Simulation summary

HSEsol gives AgSn$_{2}$SbSe$_{4}$ [R$\bar{3}$m, rhombohedral] a calculated bandgap of 0.00 eV.